the dissociation step Mo(NH₂)F₄(ad) → MoF₄(ad) + NH₂(ad) on β-Mo₂N(001) with mixed Mo/N termination was studied in harmonic transition-state theory on r2SCAN+rVV10//rev-vdW-DF2 (remark: the same calculation in rev-vdW-DF2 missed its lab check on barriers; may include the slab's own magnetism; the program warned about an electronic state), where its base-10 logarithm of the forward reaction rate constant in s⁻¹ at 200 °C equals 2.1, its base-10 logarithm of the forward reaction rate constant in s⁻¹ at 300 °C equals 4.1, its base-10 logarithm of the forward reaction rate constant in s⁻¹ at 400 °C equals 5.4 and its log10 of the backward rate constant in site⁻¹ s⁻¹ at 300 °C and unit coverages equals 5.0. Within harmonic transition-state theory on optB88-vdW//rev-vdW-DF2, the elementary step CHOH* + * → COH* + H* on Ir(211) (remark: the same calculation in rev-vdW-DF2 missed its lab check on barriers) is found to have a base-10 logarithm of the forward reaction rate constant in s⁻¹ at 200 °C of 9.1, a base-10 logarithm of the forward reaction rate constant in s⁻¹ at 300 °C of 9.8, a base-10 logarithm of the forward reaction rate constant in s⁻¹ at 400 °C of 10.2 and a log10 of the backward rate constant in site⁻¹ s⁻¹ at 300 °C and unit coverages of 4.5. Within harmonic transition-state theory on rev-vdW-DF2, the reaction AlI2* + CuI* → AlI3* + Cu* on Al-terminated θ-CuAl2(001) (remark: this method missed its lab check on barriers; the saddle is only one stage's, and another may be higher; DFT didn't follow the whole path) is found to have a 200 °C forward rate constant per site at unit coverages, log10(k/s⁻¹) of 6.7, a 300 °C forward rate constant per site at unit coverages, log10(k/s⁻¹) of 7.7 and a 400 °C forward rate constant per site at unit coverages, log10(k/s⁻¹) of 8.4. Within harmonic transition-state theory on r2SCAN+rVV10//rev-vdW-DF2, the reaction Ni(Me-amd)* → Ni* + Me-amd* on Si-terminated NiSi2(111) (Me-amd: N,N'-dimethylacetamidinate) (remark: the same calculation in rev-vdW-DF2 missed its lab check on barriers; a much lower path may exist) is found to have a base-10 logarithm of the forward reaction rate constant in s⁻¹ at 200 °C of -0.9, a base-10 logarithm of the forward reaction rate constant in s⁻¹ at 300 °C of 1.5, a base-10 logarithm of the forward reaction rate constant in s⁻¹ at 400 °C of 3.2 and a log10 of the backward rate constant in site⁻¹ s⁻¹ at 300 °C and unit coverages of 5.3. the reaction Sc(Me-amd)* → Sc(CH3NC(CH3)NCH2)* + H* on Al/Sc-terminated Al3Sc(111) (Me-amd: N,N'-dimethylacetamidinate) was studied in harmonic transition-state theory on optB88-vdW//rev-vdW-DF2 (remark: the same calculation in rev-vdW-DF2 missed its lab check on barriers), where its base-10 logarithm of the forward reaction rate constant in s⁻¹ at 200 °C equals 3.1, its base-10 logarithm of the forward reaction rate constant in s⁻¹ at 300 °C equals 4.7, its base-10 logarithm of the forward reaction rate constant in s⁻¹ at 400 °C equals 5.8 and its log10 of the backward rate constant in site⁻¹ s⁻¹ at 300 °C and unit coverages equals 5.4. Within harmonic transition-state theory on rev-vdW-DF2, the reaction CCHCHCCHC* → CCHCHC* + CHC* on Ru(0001) (remark: this method missed its lab check on barriers) is found to have a base-10 logarithm of the forward reaction rate constant in s⁻¹ at 200 °C of 2.3, a base-10 logarithm of the forward reaction rate constant in s⁻¹ at 300 °C of 4.3, a base-10 logarithm of the forward reaction rate constant in s⁻¹ at 400 °C of 5.7 and a log10 of the backward rate constant in site⁻¹ s⁻¹ at 300 °C and unit coverages of 3.0. the reaction CN* → C* + N* on Al-terminated γ-TiAl(110) was studied in harmonic transition-state theory on rev-vdW-DF2 (remark: this method missed its lab check on barriers), where its base-10 logarithm of the forward reaction rate constant in s⁻¹ at 200 °C equals 4.4, its base-10 logarithm of the forward reaction rate constant in s⁻¹ at 300 °C equals 5.9, its base-10 logarithm of the forward reaction rate constant in s⁻¹ at 400 °C equals 6.9 and its log10 of the backward rate constant in site⁻¹ s⁻¹ at 300 °C and unit coverages equals -5.6. Within harmonic transition-state theory on optB88-vdW//rev-vdW-DF2, the reaction Rh(acac)(cod)* → Rh(cyclo[CH2CH2CHCHCH2CHCHCH])(acac)* + H* on Rh(111) precovered with 1.3 acac per nm² (1.57 nm² cell, acac: acetylacetonate, cod: 1,5-cyclooctadiene) (remark: the same calculation in rev-vdW-DF2 missed its lab check on clean surfaces' barriers; may be too fast, as any rise to the separated fragments isn't counted) is found to have a base-10 logarithm of the forward reaction rate constant in s⁻¹ at 200 °C of 4.2, a base-10 logarithm of the forward reaction rate constant in s⁻¹ at 300 °C of 5.7 and a base-10 logarithm of the forward reaction rate constant in s⁻¹ at 400 °C of 6.8. Within harmonic transition-state theory on optB88-vdW//rev-vdW-DF2, the reaction CH3CCH* → CH3CC* + H* on Cu(111) (remark: the same calculation in rev-vdW-DF2 missed its lab check on barriers) is found to have a base-10 logarithm of the forward reaction rate constant in s⁻¹ at 200 °C of -0.3, a base-10 logarithm of the forward reaction rate constant in s⁻¹ at 300 °C of 2.3, a base-10 logarithm of the forward reaction rate constant in s⁻¹ at 400 °C of 4.2, a log10 of the backward rate constant in site⁻¹ s⁻¹ at 300 °C and unit coverages of 4.3 and a base-10 logarithm of the reactive sticking coefficient at 300 °C of -3.8. Within harmonic transition-state theory on rev-vdW-DF2, Ni–NO bond cleavage in adsorbed Ni(NO), giving Ni* + NO*, on Ni/Si-terminated NiSi(111) (remark: this method missed its lab check on barriers; the surface itself rearranges) is found to have a base-10 logarithm of the forward reaction rate constant in s⁻¹ at 200 °C of 5.2, a base-10 logarithm of the forward reaction rate constant in s⁻¹ at 300 °C of 6.2, a base-10 logarithm of the forward reaction rate constant in s⁻¹ at 400 °C of 7.0 and a log10 of the backward rate constant in site⁻¹ s⁻¹ at 300 °C and unit coverages of 1.5. the reaction Ta(NH3)Cl4* → Ta(HCl)(NH2)Cl3* on N-terminated ε-TaN(10-11) was studied in harmonic transition-state theory on rev-vdW-DF2 (remark: this method missed its lab check on barriers; only an estimate, as no saddle converged; further bonds break past the saddle), where its base-10 logarithm of the forward reaction rate constant in s⁻¹ at 200 °C equals -4.1, its base-10 logarithm of the forward reaction rate constant in s⁻¹ at 300 °C equals -0.9, its base-10 logarithm of the forward reaction rate constant in s⁻¹ at 400 °C equals 1.4 and its log10 k_r (s⁻¹) for the reverse reaction at 300 °C equals 6.2. Within harmonic transition-state theory on rev-vdW-DF2, the reaction Al(CH3CH(CH2)CH3)2(EtCp)* → Al(CH3CH(CH2)CH3)2* + (EtCp)* on Al-terminated RuAl(100) (remark: this method missed its lab check on barriers; no saddle, and the path may rise further) is found to have a base-10 logarithm of the forward reaction rate constant in s⁻¹ at 200 °C of 11.5, a base-10 logarithm of the forward reaction rate constant in s⁻¹ at 300 °C of 11.6, a base-10 logarithm of the forward reaction rate constant in s⁻¹ at 400 °C of 11.7, a log10 of the backward rate constant in site⁻¹ s⁻¹ at 300 °C and unit coverages of 11.3 and a base-10 logarithm of the reactive sticking coefficient at 300 °C of 0.0. the reaction Ni(CH2CHCH2)(Cp)* → Ni(Cp)* + CH2CHCH2* on Ni(111) was studied in harmonic transition-state theory on RPBE//rev-vdW-DF2 (remark: the path may rise further; only an estimate, as no saddle converged; the reactant is unbound in this method, so this means little), where its base-10 logarithm of the forward reaction rate constant in s⁻¹ at 200 °C equals 6.7, its base-10 logarithm of the forward reaction rate constant in s⁻¹ at 300 °C equals 7.6 and its base-10 logarithm of the forward reaction rate constant in s⁻¹ at 400 °C equals 8.3. the surface reaction CH₃N(C)CH₂* → CH₂N(C)CH₂* + H* on the Ni-terminated δ-Ni₂Si(100) surface (axes b < a < c) was studied in harmonic transition-state theory on optB88-vdW//rev-vdW-DF2 (remark: the same calculation in rev-vdW-DF2 missed its lab check on barriers), where its base-10 logarithm of the forward reaction rate constant in s⁻¹ at 200 °C equals 3.1, its base-10 logarithm of the forward reaction rate constant in s⁻¹ at 300 °C equals 4.8, its base-10 logarithm of the forward reaction rate constant in s⁻¹ at 400 °C equals 5.9 and its log10 of the backward rate constant in site⁻¹ s⁻¹ at 300 °C and unit coverages equals 8.4. Within harmonic transition-state theory on rev-vdW-DF2, the reaction Al(acac)(CH3)* → Al(acac)* + CH3* on Mo(111) (acac: acetylacetonate) (remark: this method missed its lab check on barriers) is found to have a base-10 logarithm of the forward reaction rate constant in s⁻¹ at 200 °C of 6.7, a base-10 logarithm of the forward reaction rate constant in s⁻¹ at 300 °C of 7.8, a base-10 logarithm of the forward reaction rate constant in s⁻¹ at 400 °C of 8.6 and a log10 of the backward rate constant in site⁻¹ s⁻¹ at 300 °C and unit coverages of 8.5. Within harmonic transition-state theory on rev-vdW-DF2, loss of one H atom from adsorbed CH₃NH₂ to the surface, forming CH₃NH* and H*, on Si-terminated Mo₃Si(110) (remark: this method missed its lab check on barriers) is found to have a base-10 logarithm of the forward reaction rate constant in s⁻¹ at 200 °C of 1.3, a base-10 logarithm of the forward reaction rate constant in s⁻¹ at 300 °C of 3.4, a base-10 logarithm of the forward reaction rate constant in s⁻¹ at 400 °C of 4.9, a log10 of the backward rate constant in site⁻¹ s⁻¹ at 300 °C and unit coverages of 3.8 and a base-10 logarithm of the reactive sticking coefficient at 300 °C of -3.1. Within harmonic transition-state theory on optB88-vdW//rev-vdW-DF2, the reaction BO* → B* + O* on Si-terminated PtSi(011) (axes b < a < c) (remark: the same calculation in rev-vdW-DF2 missed its lab check on barriers) is found to have a base-10 logarithm of the forward reaction rate constant in s⁻¹ at 200 °C of -12.8, a base-10 logarithm of the forward reaction rate constant in s⁻¹ at 300 °C of -8.2 and a base-10 logarithm of the forward reaction rate constant in s⁻¹ at 400 °C of -5.0. Within harmonic transition-state theory on rev-vdW-DF2, CHOH* → COH* + H* on Al/Rh-terminated RhAl(110) (remark: this method missed its lab check on barriers) is found to have a base-10 logarithm of the forward reaction rate constant in s⁻¹ at 200 °C of 7.1, a base-10 logarithm of the forward reaction rate constant in s⁻¹ at 300 °C of 8.1, a base-10 logarithm of the forward reaction rate constant in s⁻¹ at 400 °C of 8.9 and a log10 of the backward rate constant in site⁻¹ s⁻¹ at 300 °C and unit coverages of 4.9. Within harmonic transition-state theory on r2SCAN+rVV10//rev-vdW-DF2, NH₂* → NH* + H* on Co/Si-terminated CoSi(100) (remark: the same calculation in rev-vdW-DF2 missed its lab check on barriers; the energy of spin polarization is rev-vdW-DF2's; the slab's lower magnetic state isn't used) is found to have a base-10 logarithm of the forward reaction rate constant in s⁻¹ at 200 °C of -2.0, a base-10 logarithm of the forward reaction rate constant in s⁻¹ at 300 °C of 0.7 and a base-10 logarithm of the forward reaction rate constant in s⁻¹ at 400 °C of 2.7. the reaction Al(CH3CH(CH2)CH3)2(Cp)* → Al(CH3CH(CH2)CH3)2* + (Cp)* on Al-terminated Al3Ti(110) was studied in harmonic transition-state theory on rev-vdW-DF2 (remark: this method missed its lab check on barriers), where its base-10 logarithm of the forward reaction rate constant in s⁻¹ at 200 °C equals 10.8, its base-10 logarithm of the forward reaction rate constant in s⁻¹ at 300 °C equals 11.1, its base-10 logarithm of the forward reaction rate constant in s⁻¹ at 400 °C equals 11.3, its log10 of the backward rate constant in site⁻¹ s⁻¹ at 300 °C and unit coverages equals 3.6 and its base-10 logarithm of the reactive sticking coefficient at 300 °C equals -0.5. loss of one N atom from adsorbed CH₃N to the surface, forming CH₃* and N*, on Si-terminated NbSi₂(101̄2) was studied in harmonic transition-state theory on r2SCAN+rVV10//rev-vdW-DF2 (remark: the same calculation in rev-vdW-DF2 missed its lab check on barriers; the surface itself rearranges), where its base-10 logarithm of the forward reaction rate constant in s⁻¹ at 200 °C equals -7.0, its base-10 logarithm of the forward reaction rate constant in s⁻¹ at 300 °C equals -3.4, its base-10 logarithm of the forward reaction rate constant in s⁻¹ at 400 °C equals -0.8 and its log10 of the backward rate constant in site⁻¹ s⁻¹ at 300 °C and unit coverages equals -7.7. CHOH* → CH* + OH* on Si-terminated RhSi(011) (MnP-type, b < a < c) was studied in harmonic transition-state theory on optB88-vdW//rev-vdW-DF2 (remark: the same calculation in rev-vdW-DF2 missed its lab check on barriers), where its base-10 logarithm of the forward reaction rate constant in s⁻¹ at 200 °C equals 7.9, its base-10 logarithm of the forward reaction rate constant in s⁻¹ at 300 °C equals 8.7, its base-10 logarithm of the forward reaction rate constant in s⁻¹ at 400 °C equals 9.3 and its log10 of the backward rate constant in site⁻¹ s⁻¹ at 300 °C and unit coverages equals 1.0. the reaction WOCl* → WCl* + O* on W(110) was studied in harmonic transition-state theory on optB88-vdW//rev-vdW-DF2 (remark: the same calculation in rev-vdW-DF2 missed its lab check on barriers), where its base-10 logarithm of the forward reaction rate constant in s⁻¹ at 200 °C equals 2.9, its base-10 logarithm of the forward reaction rate constant in s⁻¹ at 300 °C equals 4.8, its base-10 logarithm of the forward reaction rate constant in s⁻¹ at 400 °C equals 6.1 and its log10 of the backward rate constant in site⁻¹ s⁻¹ at 300 °C and unit coverages equals 4.7. Within harmonic transition-state theory on optB88-vdW//rev-vdW-DF2, the surface reaction CH₂CH* → C₂H₂* + H* on the Si-terminated IrSi(011) surface (axes b < a < c) (remark: the same calculation in rev-vdW-DF2 missed its lab check on barriers) is found to have a base-10 logarithm of the forward reaction rate constant in s⁻¹ at 200 °C of 1.7, a base-10 logarithm of the forward reaction rate constant in s⁻¹ at 300 °C of 3.7, a base-10 logarithm of the forward reaction rate constant in s⁻¹ at 400 °C of 5.1 and a log10 of the backward rate constant in site⁻¹ s⁻¹ at 300 °C and unit coverages of 4.8.